Computed values

compound	space group	theory	calculated band gap [eV]
Mg-Zr-Ti compound Mg2Zr2Ti	I4/mmm	DFT (r2SCAN)	0.00